When Br(O) in monoclinic gallium(III) oxide (4i lattice site, nearest-neighbour shell of 3 Ga atoms, mean separation 1.91 Å) is calculated with r²SCAN with HSE06 band edges (remark: the carriers may be the host's own; a charge may not be stable; this method missed its lab check on levels), the zero-phonon line (ZPL) for electron capture at q = +2 is 3.74 eV, the relaxation energy for electron capture in charge state +2 is 0.71 eV, the average vibrational quantum for electron capture by a centre of charge +2 is 41 meV, the lower limit on the Huang–Rhys factor for electron capture by a center of charge +2 is 17.5, the classical barrier for electron capture by multiphonon emission at a center of charge +2 is 3.20 eV and the emission FWHM at 300 K for electron capture in charge state +2 is 0.50 eV.

We ran dielectric-dependent range-separated hybrid r²SCAN on V_Mo–V_Te divacancy in free-standing monolayer 2H-MoTe₂ (remark: such values missed their lab check) and found that its E(1-/2-) - E_VBM is 1.67 eV, its E_CBM - E(1-/2-) is 0.23 eV and its absolute (-1/-2) transition level (vacuum level = 0) is -3.73 eV.

When H adsorbed on Ni/Si-terminated NiSi(111) (axes b < a < c, 1.3 H atoms/nm², most stable site) is calculated with rev-vdW-DF2, the lowest of the three vibrational frequencies of H (host atoms fixed) is 544 1/cm, the frequency ν of the second stiffest of the three localized H modes with the host held fixed is 565 1/cm and the frequency ν of the stiffest of the three localized H modes with the host held fixed is 2037 1/cm.

We ran HSE06 (relaxed in HSE06) on an intact O₂ molecule in the interstitial space of amorphous In–Ga–Zn oxide (In/Ga/Zn = 1/3/2) (remark: a learned potential made the glass; not checked against measurements, and a related check on crystals missed) and found that its σ[ε(0/-2)] across void-adjacent sites is 0.26 eV, its σ[ε(0/-1)] across void-adjacent sites is 0.36 eV and its σ[ε(-1/-2)] across void-adjacent sites is 0.29 eV.

When HCN* → CH* + N* on the Si-terminated NbSi₂(10-12) surface is calculated with RPBE//rev-vdW-DF2 (remark: the barrier may be far too high, as the path may not begin at the reactant's lowest pose), the forward activation barrier from the adsorbed reactant is 0.95 eV and the transition-state energy relative to the gas-phase reactant is -0.42 eV.

When the homogeneous gas-phase protolytic reaction between TaCl₅ and H₂O₂ producing Ta(OOH)Cl₄ and HCl is calculated with transition-state theory with Eckart tunneling on PBE0-D3(BJ)//ωB97X-D3(BJ) (remark: the same calculation in ωB97M-V missed its lab check on rates), the log₁₀ of the second-order rate constant (cm³ molecule⁻¹ s⁻¹) in the infinite-pressure limit at 100 °C is -15.9, the log₁₀ of the second-order rate constant (cm³ molecule⁻¹ s⁻¹) in the infinite-pressure limit at 200 °C is -15.5, the log₁₀ of the second-order rate constant (cm³ molecule⁻¹ s⁻¹) in the infinite-pressure limit at 300 °C is -15.1 and the log₁₀ of the second-order rate constant (cm³ molecule⁻¹ s⁻¹) in the infinite-pressure limit at 400 °C is -14.9.

We ran r²SCAN ΔSCF on r²SCAN+rVV10 geometries on a Sn atom (in C4H12N2Sn; bonded to 2 N, and to 2 Cl of the surface) of reacted Sn(NMe2)4 (split into C4H12Cl2N2Sn (with Cl2 from the slab, with no bond to the surface) and 2 × C2H6N (on Si)) on chlorine-passivated Si(100)-2×1 surface with a single Cl on every dimer atom (0.85 nm⁻² coverage) (remark: not checked against measurements; other products may be lower) and found that its initial-state part of the Sn 3d5/2 shift (relative to Sn bonded to 4 N in gaseous Sn(NMe2)4) is 2.10 eV.

When an In atom (neighbours O at 2.04, 2.05, 2.12, 2.22 and 2.30 Å; nearest metal Ga at 2.89 Å; 3.99 Å from the defect) at an O vacancy holding one H (charge 0; as H on metal; the missing O was bonded to 2 In and 1 Ga; nearest metals Ga at 1.8 Å, In at 2.0 Å, In at 3.0 Å, Zn at 3.1 Å and In at 3.8 Å) in low-density amorphous InGaZnO₄ (4.75 g/cm³) is calculated with HSE06 on r²SCAN geometries (remark: a learned potential made the glass; this form is never the stable one in HSE06), the s-projected atomic spin population (PAW sphere) is -0.001 electrons, the np↑ − np↓ within the atomic PAW sphere is -0.001 electrons and the spin-up minus spin-down d occupation in the atom's PAW sphere is 0.000 electrons.

When the reaction [C5H4N]* + Mo(NtBu)2(NMe2)2 → NMe2* + [C5H4N]Mo(NtBu)2(NMe2)* (Mo(NtBu)2(NMe2)2 = bis(tert-butylimido)bis(dimethylamido)molybdenum) at a full inhibitor layer of pyridine (bound by pyridine → C5H4N* + ½ H2; 4.6 per nm²), less one molecule per cell, on Mo(110) (clean surface) (slab cell with a surface area of 1.54 nm²) is calculated with rev-vdW-DF2//r²SCAN+rVV10 (remark: not checked against measurements; from a constrained structure, not a true saddle), the transition-state energy relative to the separated reactants is 1.30 eV.

When the gas-phase ion-pair formation e⁻ + HfCl2(OtBu) → HfCl2⁻ + OtBu⁺ (rearranged) + e⁻ is calculated with r²SCAN-D4//ωB97X-D3(BJ) (remark: not checked against measurements), the thermochemical threshold at 0 K is 10.16 eV.

We ran r²SCAN-D4//ωB97X-D3(BJ) on gaseous Al(iPr)3 (name: triisopropylaluminium) (remark: this method's mean absolute error is over its lab check's limit) and found that its IP_vert is 7.90 eV.

We ran r²SCAN-D4//ωB97X-D3(BJ) on the gas-phase dissociation InMe2(iPr) → InMe(iPr) + CH3 (remark: not checked against measurements) and found that its BDE at 0 K is 2.35 eV.

We ran r²SCAN ΔSCF on a Liᵢ-N(O) pair in wurtzite zinc oxide (charge 0, atom: Li with 2 O at 1.91 Å, 1 N at 1.93 Å and 6 Zn at 2.40 to 2.41 Å, part of the defect) (remark: such values missed their lab check, which had only other elements) and found that its Li 1s binding energy minus that of lithium substituting for zinc in charge state -1 is 1.57 eV, its initial-state contribution to the Li 1s core-level shift relative to substitutional Li on the Zn site in charge state -1 is 2.16 eV and its core-hole screening contribution to the Li 1s binding-energy shift with respect to substitutional Li_Zn with charge -1 is -0.59 eV.

When a free-standing 1.77 nm thick (001) film of NbAs (I41md) (12 atomic layers, unlike faces with the top one Nb-terminated, with 8.3 N atoms/nm² adsorbed in an ordered layer on the top face, 300 K, current along the more conductive in-plane <100> axis) is calculated with PBEsol on rescaled r²SCAN geometries (remark: not checked against measurements), the ballistic conductance per unit width G/W is 7.53 G₀/nm, the ballistic conductance normalised to cross-sectional area is 0.333 ×10¹⁵ S/m², the specific ballistic conductance (G/A) divided by its bulk value is 6.12, the electrical conductivity normalized to the bulk value for the same constant relaxation time is 4.65 and the ballistic conductance normalised by that of the bare film for the same transport direction is 0.985.

When copper(465) surface (Fm-3m) (unreconstructed (111) vicinal) is calculated with r²SCAN+rVV10 on rescaled PBEsol geometries (remark: not checked against measurements), the vacuum work function is 4.7 eV. In experiments on Cu (fcc, Fm-3m), the work function is 4.6 eV.

When diffusion of the Co vacancy along the Σ9 (221)[1-10] symmetric tilt grain boundary in fluorite CoSi2 is calculated with RPBE (remark: not checked against measurements), the segregation energy relative to the same defect in bulk CoSi₂ (negative = favourable) is -0.76 eV.

We ran HSE06-D3(BJ)//r²SCAN+rVV10 on the reaction O-H* + AlMe2(OiPr) → O-AlMe(OiPr)* + CH4 (AlMe2(OiPr) = isopropoxodimethylaluminium) at a full inhibitor layer of (dimethylamino)trimethylsilane (bound by SiMe3(NMe2) + H* → SiC3H9* + C2H7N; 2.8 per nm²), less one molecule per cell, on non-crystalline SiO₂ with 4.1 surface OH groups per square nanometer (slab cell with a surface area of 1.45 nm²) (remark: not checked against measurements; one patch of a glass that a learned potential made; the separated products may be too high; the slab has a lower form) and found that its reaction energy from the separated reactants to the separated products is -2.01 eV.

When the aqueous cleavage of the Si-Si bond of Si(OH)3-SiH3 (a cluster model of silicon) by HF2⁻ with NH4⁺ (3 further explicit waters, etchant at 1 mol/L, its parts already together, associative path) is calculated with ωB97M-V/SMD//B3LYP-D4 (remark: this method missed its lab check; the change with temperature is unreliable), the largest free energy barrier at 80 °C measured from the reactants or any preceding minimum is 84.5 kJ mol⁻¹ and the per-bond log10 TST rate (rate in s⁻¹) for 1 M preassociated etchant at T = 80 °C is 0.4.

When the reaction Rh(Cp)* + O* → Rh(cyclo[CCHCHCHCH])* + OH* on Rh(211) is calculated with harmonic transition-state theory on r²SCAN+rVV10//rev-vdW-DF2 (remark: the same calculation in rev-vdW-DF2 missed its lab check on barriers; the slab's lower magnetic state isn't used), the log10 of the forward rate coefficient in s⁻¹ per surface site at 200 °C, for unit coverages of the reactants is 0.9, the log10 of the forward rate coefficient in s⁻¹ per surface site at 300 °C, for unit coverages of the reactants is 3.0, the log10 of the forward rate coefficient in s⁻¹ per surface site at 400 °C, for unit coverages of the reactants is 4.5 and the lg(k_rev/s⁻¹) at 300 °C, site-normalised, unit coverages is 2.4.

When the intermediate in the aqueous cleavage of the Si-F bond of Si(OH)3-F by HO2⁻ (keeping its O-O bond) (3 further explicit waters, etchant at 1 mol/L, associative path; at this point: adduct) is calculated with ωB97M-V/SMD//B3LYP-D4, the Wiberg bond order (WBO) of the silicon–fluorine bond to the leaving group is 0.49, the charge of the central Si in Knizia's intrinsic atomic orbital scheme is 1.91 e and the partial charge on the leaving fluorine from intrinsic atomic orbital analysis is -0.66 e.

When Mo on As's site in As2Se3 (C2/m) (on the 4i site with 6 Se neighbours at a mean 2.68 Å) is calculated with r²SCAN+rVV10 (remark: the spin is unsure), the unpaired-spin count for q = +1 is 2, the unpaired-spin count for q = 0 is 3, the unpaired-spin count for q = -3 is 0.0 and the unpaired-spin count for q = -4 is 1.

When one Ti atom on free-standing monolayer 1H-NbS2 with one S vacancy in the upper face (where it lands from above) is calculated with rev-vdW-DF2, the QB(Ti) is 1.01 e, the Hirshfeld spin population of Ti, N↑ − N↓ is 0.00 μ_B, the net spin moment is 0 μ_B, the shortest Ti-S distance is 2.29 angstrom and the shortest Ti-Nb distance is 2.74 angstrom.

When an unsupported Ø 0.75 nm nanowire with [100] axial orientation, made of titanium disilicide (Fddd) (a shortest and c longest, Ti₅Si₁₀ per period, 15 atoms in total, 300 K, current parallel to the wire) is calculated with RPBE on rescaled r²SCAN geometries (remark: not checked against measurements; partly reconstructed from the ideal cut), the G_ball is 1.98 G₀, the ballistic conductance normalised to cross-sectional area is 0.342 ×10¹⁵ S/m², the specific ballistic conductance (G/A) divided by its bulk value is 0.517 and the electrical conductivity normalized to the bulk value for the same constant relaxation time is 0.245.

When (Zn, Sn)-codoped w-GaN with Zn on 4.17% and Sn on 4.17% of cation sites (unstressed, disorder represented by a single Ga₄₄Zn₂Sn₂N₄₈ quasirandom cell) is calculated with r²SCAN+rVV10 (remark: not checked against measurements), the electromechanical coupling coefficient k_t² is 1.8 %.

We ran CCSD(T)//PBE0-D3(BJ) on the gas-phase reaction Ni(acac)2 → Ni(acac)(CH3) + CH3C(O)CHCO (acac: acetylacetonate) (remark: not checked against measurements; a ground state's spin is unsure; the program warned about an electronic state) and found that its heat of reaction, ΔH, at 298 K is 302.3 kJ mol⁻¹.

When the addition reaction RuO₄ + H₂ → RuH(O)₃(OH) in the gas phase is calculated with r²SCAN-D4//ωB97X-D3(BJ) (remark: not checked against measurements), the enthalpy of the singlet transition state relative to the separated reactants at 298 K is 226.6 kJ mol⁻¹.

When interstitial Ir in amorphous NbN (seeded in the largest open-volume sites and relaxed, site-averaged) is calculated with RPBE on r²SCAN geometries (remark: the same calculation in r2SCAN missed its lab check; a learned potential made the glass; other atoms move most in some hops; the glass settled further at some sites; single hops understate the barrier to diffusion), the lowest single-hop migration barrier is 1.72 eV and the E_sol(TS) of the lowest-barrier hop, ref. bulk Ir is 2.53 eV.

When an O atom (bonded to 4 Zn at 1.88 to 2.34 Å) in a-Ga-Zn-O (cation ratio Ga:Zn = 1:5) (undefected host, quenched structure no. 2) is calculated with r²SCAN with semicore states (remark: such values missed their lab check; a learned potential made the glass; the sign means little, as η is near 1), the oxygen-17 quadrupolar coupling C_Q is 3.08 MHz.

We ran r²SCAN + Landauer transport on the fcc Ir(001)/O (6.8 atoms/nm²)/fcc Ir(001) interface (layers listed bottom to top, close-packed directions aligned) (remark: this method missed its lab check on sharp joins of pure metals; an idealized interface) and found that its resistance–area product (RA) is 0.404 fΩ m², its average probability of electron reflection is 44.9 % and its conductance per area from the Landauer formula is 1.111 ×10¹⁵ S/m².

When the reaction Ru(tmm)(CO)3* → Ru(CO)3* + tmm* on Ru(0001) precovered with 3.8 NH per nm² (1.59 nm² cell, tmm: trimethylenemethane) is calculated with harmonic transition-state theory on rev-vdW-DF2 (remark: this method missed its lab check on clean surfaces' barriers; an adsorbed state may be short-lived; the barrier may be too high, as the path starts above the reactants' lowest state; DFT didn't follow the whole path; may be too fast, as any rise to the separated fragments isn't counted), the log10 of the rate constant of the forward reaction in s⁻¹ at 200 °C is 4.1, the log10 of the rate constant of the forward reaction in s⁻¹ at 300 °C is 5.6 and the log10 of the rate constant of the forward reaction in s⁻¹ at 400 °C is 6.7.

We ran CCSD(T)//ωB97X-D3(BJ) on the gas-phase dissociative electron attachment e⁻ + MgCp(SH) → MgCp⁻ + SH (remark: not checked against measurements) and found that its thermochemical threshold at 0 K is 2.70 eV.

When an m-Hf₀.₅Zr₀.₅O₂ (-111) slab in vacuum (P21/c, 2 cation layers) (alternate-plane Hf/Zr ordering, with in-plane lattice relaxation, areas of the bulk-truncated slab, bare surfaces) is calculated with HSE06 on r²SCAN+rVV10 geometries (remark: not checked against measurements), the surface energy (mean of both faces) is 1.0 J/m^2, the excess energy over the monoclinic bulk crystal (space group P21/c) is 670.3 meV per cation and the absolute vacuum-level difference between the two surfaces is 0.13 eV.